Calculated properties

(10-14)-oriented NiCl2 surface, reaction Ni(CH3)* + Cl* + CH4(g) → Ni(CH3)2* + HCl(g) at a top Ni atom (originally bonded to 5 Cl), in-plane supercell area: 1.44 nm2 by r2SCAN+rVV10 (remark: not checked against measurements; another spin state is close in energy; includes a rearrangement of the surface) => reaction energy of the ligand's uptake 2.01 eV